* bare Ru(0001) versus hydroxylated monoclinic ZrO2(-111), with 4.5 bridging OH per nm², initial uptake of tricarbonyl(trimethylenemethane)ruthenium after the inhibitor (dimethylamino)trimethylsilane (100 Pa; a full layer wherever it stays), precursor partial pressure 10 Pa: transition-state theory on rev-vdW-DF2//r²SCAN+rVV10 (no better than guessing on published processes) (remark: this method missed its lab check on sticking probabilities; first steps on ideal surfaces, not a film's selectivity; this approach missed its lab check on selectivity; uptake on Ru(0001) is rough) log10 of the ratio of the uptake rate on Ru(0001) to that on ZrO2 at 150 °C 32.6